harmonic transition-state theory on RPBE//rev-vdW-DF2 gives CH₂C* → CHC* + H* on the Si-terminated tetragonal MoSi₂(112) surface (remark: the surface itself rearranges) a log10 of the forward rate constant in s⁻¹ at 200 °C of -1.3, a log10 of the forward rate constant in s⁻¹ at 300 °C of 1.3 and a log10 of the forward rate constant in s⁻¹ at 400 °C of 3.1.
harmonic transition-state theory on rev-vdW-DF2 gives the elementary step CCHCHCHCH(C)O* + O* → CCHCCHCH(C)O* + OH* on Ru(10-15) (remark: this method missed its lab check on barriers; a much lower path may exist) a log10 k_fwd (s⁻¹ per site, unit coverages) at 200 °C of -7.0, a log10 k_fwd (s⁻¹ per site, unit coverages) at 300 °C of -3.5, a log10 k_fwd (s⁻¹ per site, unit coverages) at 400 °C of -1.0 and a log10 of the site-normalized backward rate constant in s⁻¹ at unit coverages, 300 °C of 3.1.
harmonic transition-state theory on r²SCAN+rVV10//rev-vdW-DF2 gives the reaction SiCl3* → SiCl2* + Cl* on Rh(111) (remark: the same calculation in rev-vdW-DF2 missed its lab check on barriers; the slab's lower magnetic state isn't used) a log10 of the forward rate constant in s⁻¹ at 200 °C of 11.6, a log10 of the forward rate constant in s⁻¹ at 300 °C of 11.7, a log10 of the forward rate constant in s⁻¹ at 400 °C of 11.8 and a log10 of the site-normalized backward rate constant in s⁻¹ at unit coverages, 300 °C of 4.6.
harmonic transition-state theory on r²SCAN+rVV10//rev-vdW-DF2 predicts that splitting of surface-bound SiH₃OC(CH₃)(CHC(CH₃)(O)) into acac* and SiH₃* on the Ni/Si-terminated (111) facet of NiSi (acac: acetylacetonate) (remark: the same calculation in rev-vdW-DF2 missed its lab check on barriers; a lower, chelated state may have been missed) has a log10 of the forward rate constant in s⁻¹ at 200 °C of 10.0, a log10 of the forward rate constant in s⁻¹ at 300 °C of 10.4 and a log10 of the forward rate constant in s⁻¹ at 400 °C of 10.7.
harmonic transition-state theory on rev-vdW-DF2 predicts that Al(CH₃)₃Cl* + MoOCl₃* → Al(CH₃)₂Cl* + MoO(CH₃)Cl₃* on Mo(321) (remark: this method missed its lab check on barriers; only an estimate, as no saddle converged; further bonds break past the saddle) has a log10 k_fwd (s⁻¹ per site, unit coverages) at 200 °C of 4.2, a log10 k_fwd (s⁻¹ per site, unit coverages) at 300 °C of 5.8, a log10 k_fwd (s⁻¹ per site, unit coverages) at 400 °C of 6.9 and a log10 of the site-normalized backward rate constant in s⁻¹ at unit coverages, 300 °C of 3.8.
harmonic transition-state theory on RPBE//rev-vdW-DF2 gives the reaction Al(hfac)Cl* → AlCl* + hfac* on Al-terminated θ-CuAl2(001) (hfac: hexafluoroacetylacetonate) (remark: DFT didn't follow the whole path) a log10 of the forward rate constant in s⁻¹ at 200 °C of 3.0, a log10 of the forward rate constant in s⁻¹ at 300 °C of 4.8 and a log10 of the forward rate constant in s⁻¹ at 400 °C of 6.0.
harmonic transition-state theory on optB88-vdW//rev-vdW-DF2 predicts that the reaction cyclo[CH2CH2CH2CHCHCH]* → chd* + H* on Al-terminated Al3Ti(110) (chd: 1,3-cyclohexadiene) (remark: the same calculation in rev-vdW-DF2 missed its lab check on barriers) has a log10 of the forward rate constant in s⁻¹ at 200 °C of 1.5, a log10 of the forward rate constant in s⁻¹ at 300 °C of 3.6, a log10 of the forward rate constant in s⁻¹ at 400 °C of 5.1 and a log10 of the site-normalized backward rate constant in s⁻¹ at unit coverages, 300 °C of 7.7.
harmonic transition-state theory on optB88-vdW//rev-vdW-DF2 gives the reaction Ta(N(CH3)2)2(NH)* → Ta(N(CH3)2)2N* + H* on N-terminated ε-TaN(10-11) (remark: the same calculation in rev-vdW-DF2 missed its lab check on barriers) a log10 of the forward rate constant in s⁻¹ at 200 °C of 4.0, a log10 of the forward rate constant in s⁻¹ at 300 °C of 5.6, a log10 of the forward rate constant in s⁻¹ at 400 °C of 6.7 and a log10 of the site-normalized backward rate constant in s⁻¹ at unit coverages, 300 °C of -2.3.
harmonic transition-state theory on optB88-vdW//rev-vdW-DF2 gives the reaction CH3CO* → CH3* + CO* on W(110) (remark: the same calculation in rev-vdW-DF2 missed its lab check on barriers) a log10 of the forward rate constant in s⁻¹ at 200 °C of -2.0, a log10 of the forward rate constant in s⁻¹ at 300 °C of 0.7, a log10 of the forward rate constant in s⁻¹ at 400 °C of 2.7 and a log10 of the site-normalized backward rate constant in s⁻¹ at unit coverages, 300 °C of 0.9.
harmonic transition-state theory on RPBE//rev-vdW-DF2 predicts that hydrogen abstraction from CH₃OH* by acac*, yielding CH₃O* and Hacac*, on Pt(111) (Hacac: acetylacetone (enol), acac: acetylacetonate) has a log10 k_fwd (s⁻¹ per site, unit coverages) at 200 °C of 6.1, a log10 k_fwd (s⁻¹ per site, unit coverages) at 300 °C of 7.1, a log10 k_fwd (s⁻¹ per site, unit coverages) at 400 °C of 7.9 and a log10 of the site-normalized backward rate constant in s⁻¹ at unit coverages, 300 °C of 13.1.
harmonic transition-state theory on r²SCAN+rVV10//rev-vdW-DF2 gives the reaction Ta((CH3)3CN)(N(CH3)2)* → Ta(N(CH3)2)* + (CH3)3CN* on Si-terminated TaSi2(10-12) (remark: the same calculation in rev-vdW-DF2 missed its lab check on barriers) a log10 of the forward rate constant in s⁻¹ at 200 °C of -5.0, a log10 of the forward rate constant in s⁻¹ at 300 °C of -1.8, a log10 of the forward rate constant in s⁻¹ at 400 °C of 0.4 and a log10 of the site-normalized backward rate constant in s⁻¹ at unit coverages, 300 °C of 1.2.
harmonic transition-state theory on rev-vdW-DF2 gives N(CH₃)₃* → CH₃N(CH₂)CH₃* + H* on the Al-terminated Al₃Ta(110) surface (remark: this method missed its lab check on barriers) a log10 of the forward rate constant in s⁻¹ at 200 °C of -1.8, a log10 of the forward rate constant in s⁻¹ at 300 °C of 0.8, a log10 of the forward rate constant in s⁻¹ at 400 °C of 2.5 and a log10 of the reaction probability per incident gas molecule at 300 °C of -7.2.
harmonic transition-state theory on r²SCAN+rVV10//rev-vdW-DF2 gives the dissociation of adsorbed HF into adsorbed F and H on the Ni-terminated δ-Ni₂Si(100) surface (lattice parameters b < a < c) (remark: the same calculation in rev-vdW-DF2 missed its lab check on barriers) a log10 of the forward rate constant in s⁻¹ at 200 °C of 7.7, a log10 of the forward rate constant in s⁻¹ at 300 °C of 8.5, a log10 of the forward rate constant in s⁻¹ at 400 °C of 9.0, a log10 of the site-normalized backward rate constant in s⁻¹ at unit coverages, 300 °C of 1.3 and a log10 of the reaction probability per incident gas molecule at 300 °C of -2.5.
harmonic transition-state theory on optB88-vdW//rev-vdW-DF2 gives the reaction Co(PF3)* → Co* + PF3* on Co/Si-terminated CoSi(100) precovered with 15.4 Si per nm² (simulation cell of 1.17 nm² in the surface plane) (remark: the same calculation in rev-vdW-DF2 missed its lab check on clean surfaces' barriers; the surface itself rearranges; the layer rearranges into a higher form than its reference, and a lower one may exist; the barrier may be too high, as the path starts above the reactants' lowest state) a log10 of the forward rate constant in s⁻¹ at 200 °C of 3.3, a log10 of the forward rate constant in s⁻¹ at 300 °C of 5.1, a log10 of the forward rate constant in s⁻¹ at 400 °C of 6.3 and a log10 of the site-normalized backward rate constant in s⁻¹ at unit coverages, 300 °C of 10.7.
harmonic transition-state theory on optB88-vdW//rev-vdW-DF2 predicts that the Mo(NH)F₅(ad) → Mo(HF)NF₄(ad) step on the Mo/N termination of β-Mo₂N(001) (remark: the same calculation in rev-vdW-DF2 missed its lab check on barriers; a lower path, on which other bonds change too, may exist) has a log10 of the forward rate constant in s⁻¹ at 200 °C of -0.1, a log10 of the forward rate constant in s⁻¹ at 300 °C of 2.1, a log10 of the forward rate constant in s⁻¹ at 400 °C of 3.7 and a log10 kr (s⁻¹) for the reverse reaction at 300 °C of 9.0.
harmonic transition-state theory on r²SCAN+rVV10//rev-vdW-DF2 gives the surface reaction SiClI₂* → SiI₂* + Cl* on the Si-terminated PtSi(011) surface (axes b < a < c) (remark: the same calculation in rev-vdW-DF2 missed its lab check on barriers; a bond is so stretched that an adsorbate may be little more than its pieces; an earlier saddle may be higher; further bonds break past the saddle) a log10 of the forward rate constant in s⁻¹ at 200 °C of 12.0, a log10 of the forward rate constant in s⁻¹ at 300 °C of 12.1 and a log10 of the forward rate constant in s⁻¹ at 400 °C of 12.1.
harmonic transition-state theory on r²SCAN+rVV10//rev-vdW-DF2 predicts that the reaction NHN* → N2* + H* on Ir(111) (remark: the same calculation in rev-vdW-DF2 missed its lab check on barriers; the saddle is mainly another motion than the bond's breaking) has a log10 of the forward rate constant in s⁻¹ at 200 °C of 6.1, a log10 of the forward rate constant in s⁻¹ at 300 °C of 7.4, a log10 of the forward rate constant in s⁻¹ at 400 °C of 8.4 and a log10 of the site-normalized backward rate constant in s⁻¹ at unit coverages, 300 °C of -4.2.
harmonic transition-state theory on optB88-vdW//rev-vdW-DF2 gives the reaction iPr-amd* + H2O* → HiPr-amd* + OH* on Cu(111) (HiPr-amd: N,N'-diisopropylacetamidine, iPr-amd: N,N'-diisopropylacetamidinate) (remark: the same calculation in rev-vdW-DF2 missed its lab check on barriers) a log10 k_fwd (s⁻¹ per site, unit coverages) at 200 °C of 10.1, a log10 k_fwd (s⁻¹ per site, unit coverages) at 300 °C of 10.2, a log10 k_fwd (s⁻¹ per site, unit coverages) at 400 °C of 10.2 and a log10 of the site-normalized backward rate constant in s⁻¹ at unit coverages, 300 °C of 9.9.
harmonic transition-state theory on optB88-vdW//rev-vdW-DF2 gives the dissociation step *cyclo[CH₂CH₂CHCHCH] → *CpH + *H on the (100) surface of TiN (N/Ti-terminated) (remark: the same calculation in rev-vdW-DF2 missed its lab check on barriers) a log10 of the forward rate constant in s⁻¹ at 200 °C of 2.3, a log10 of the forward rate constant in s⁻¹ at 300 °C of 4.2, a log10 of the forward rate constant in s⁻¹ at 400 °C of 5.7 and a log10 of the site-normalized backward rate constant in s⁻¹ at unit coverages, 300 °C of 9.5.
harmonic transition-state theory on r²SCAN+rVV10//rev-vdW-DF2 predicts that Ir(PF₃)₂* → Ir(PF₃)* + PF₃* on Al/Ir-terminated IrAl(110) (remark: the same calculation in rev-vdW-DF2 missed its lab check on barriers; an earlier saddle may be higher) has a log10 of the forward rate constant in s⁻¹ at 200 °C of -1.2, a log10 of the forward rate constant in s⁻¹ at 300 °C of 1.1, a log10 of the forward rate constant in s⁻¹ at 400 °C of 2.8 and a log10 of the site-normalized backward rate constant in s⁻¹ at unit coverages, 300 °C of 1.5.
harmonic transition-state theory on RPBE//rev-vdW-DF2 gives the surface reaction WOF₄(ads) + SiCl₃(ads) → WOF₃(ads) + SiCl₃F(ads) on Si-terminated tetragonal WSi₂(112) (remark: further bonds break past the saddle) a log10 k_fwd (s⁻¹ per site, unit coverages) at 200 °C of -1.8, a log10 k_fwd (s⁻¹ per site, unit coverages) at 300 °C of 0.6, a log10 k_fwd (s⁻¹ per site, unit coverages) at 400 °C of 2.3 and a log10 of the site-normalized backward rate constant in s⁻¹ at unit coverages, 300 °C of -4.0.
harmonic transition-state theory on r²SCAN+rVV10//rev-vdW-DF2 gives the reaction H2* → 2 H* on Al/Sc-terminated Al3Sc(111) precovered with 10.3 H per nm² (1.16 nm² cell) (remark: the same calculation in rev-vdW-DF2 missed its lab check on clean surfaces' barriers) a log10 of the forward rate constant in s⁻¹ at 200 °C of 5.5, a log10 of the forward rate constant in s⁻¹ at 300 °C of 6.7, a log10 of the forward rate constant in s⁻¹ at 400 °C of 7.5, a log10 of the site-normalized backward rate constant in s⁻¹ at unit coverages, 300 °C of 6.0 and a log10 of the reactive sticking probability at 300 °C, assuming no blocking by the layer of -7.2.
harmonic transition-state theory on optB88-vdW//rev-vdW-DF2 predicts that the decomposition of adsorbed SiH₂Cl to adsorbed SiH₂ and adsorbed Cl on silicon-terminated TiSi(210) (indexed with b < c < a) (remark: the same calculation in rev-vdW-DF2 missed its lab check on barriers) has a log10 of the forward rate constant in s⁻¹ at 200 °C of 12.3, a log10 of the forward rate constant in s⁻¹ at 300 °C of 12.4, a log10 of the forward rate constant in s⁻¹ at 400 °C of 12.5 and a log10 of the site-normalized backward rate constant in s⁻¹ at unit coverages, 300 °C of 10.6.
harmonic transition-state theory on r²SCAN+rVV10//rev-vdW-DF2 predicts that the reaction Rh(C2H4)(Cp)* → Rh(C2H4)* + (Cp)* on Al/Rh-terminated RhAl(110) (remark: the same calculation in rev-vdW-DF2 missed its lab check on barriers) has a log10 of the forward rate constant in s⁻¹ at 200 °C of 9.2, a log10 of the forward rate constant in s⁻¹ at 300 °C of 10.0, a log10 of the forward rate constant in s⁻¹ at 400 °C of 10.6 and a log10 of the site-normalized backward rate constant in s⁻¹ at unit coverages, 300 °C of 9.8.
harmonic transition-state theory on RPBE//rev-vdW-DF2 gives the reaction CH3CHNCH3* → CH3CNCH3* + H* on Sc/Si-terminated ScSi(010) (axes c < a < b) (remark: the program warned about an electronic state) a log10 of the forward rate constant in s⁻¹ at 200 °C of 6.6, a log10 of the forward rate constant in s⁻¹ at 300 °C of 7.8, a log10 of the forward rate constant in s⁻¹ at 400 °C of 8.6, a log10 of the site-normalized backward rate constant in s⁻¹ at unit coverages, 300 °C of 6.1 and a log10 of the reaction probability per incident gas molecule at 300 °C of -3.7.
harmonic transition-state theory on rev-vdW-DF2 predicts that the reaction Ni(Me-amd)* → Ni(CH3NC(CH3)NCH2)* + H* on Ni(111) (Me-amd: N,N'-dimethylacetamidinate) (remark: this method missed its lab check on barriers) has a log10 of the forward rate constant in s⁻¹ at 200 °C of 7.7, a log10 of the forward rate constant in s⁻¹ at 300 °C of 8.7, a log10 of the forward rate constant in s⁻¹ at 400 °C of 9.4 and a log10 of the site-normalized backward rate constant in s⁻¹ at unit coverages, 300 °C of 5.3.
harmonic transition-state theory on r²SCAN+rVV10//rev-vdW-DF2 gives the reaction Ti(C6H6)* → Ti(cyclo[CCHCHCHCHCH])* + H* on Si-terminated C54-TiSi2(111) (remark: the same calculation in rev-vdW-DF2 missed its lab check on barriers; the barrier may be too low, as DFT didn't follow the whole path) a log10 of the forward rate constant in s⁻¹ at 200 °C of -6.9, a log10 of the forward rate constant in s⁻¹ at 300 °C of -3.6, a log10 of the forward rate constant in s⁻¹ at 400 °C of -1.2 and a log10 of the site-normalized backward rate constant in s⁻¹ at unit coverages, 300 °C of 0.8.
harmonic transition-state theory on rev-vdW-DF2 predicts that the reaction AlH2(CH3)* → AlH2* + CH3* on Al-terminated γ-TiAl(110) (remark: this method missed its lab check on barriers) has a log10 of the forward rate constant in s⁻¹ at 200 °C of 2.4, a log10 of the forward rate constant in s⁻¹ at 300 °C of 4.1, a log10 of the forward rate constant in s⁻¹ at 400 °C of 5.3, a log10 of the site-normalized backward rate constant in s⁻¹ at unit coverages, 300 °C of 8.5 and a log10 of the reaction probability per incident gas molecule at 300 °C of 0.0.
harmonic transition-state theory on r²SCAN+rVV10//rev-vdW-DF2 gives the reaction Al(N(CH3)2)(Cp)* → Al(Cp)* + N(CH3)2* on Al/Co-terminated CoAl(110) (remark: the same calculation in rev-vdW-DF2 missed its lab check on barriers; the slab's lower magnetic state isn't used) a log10 of the forward rate constant in s⁻¹ at 200 °C of -2.0, a log10 of the forward rate constant in s⁻¹ at 300 °C of 0.8, a log10 of the forward rate constant in s⁻¹ at 400 °C of 2.7 and a log10 of the site-normalized backward rate constant in s⁻¹ at unit coverages, 300 °C of 4.1.
harmonic transition-state theory on r²SCAN+rVV10//rev-vdW-DF2 gives the dissociation of SiClN(C(CH₃)(NCH₃))(CH₃)* into SiN(C(CH₃)(NCH₃))(CH₃)* and Cl* on Ru/Si-terminated RuSi(110) (CsCl structure) (remark: the same calculation in rev-vdW-DF2 missed its lab check on barriers; the surface itself rearranges) a log10 of the forward rate constant in s⁻¹ at 200 °C of 1.4, a log10 of the forward rate constant in s⁻¹ at 300 °C of 3.4 and a log10 of the forward rate constant in s⁻¹ at 400 °C of 4.8.